DFT results

[PET-OMat-S (machine-learned potential)] YAlN2 (space group R3m): bulk modulus B0 = 127 GPa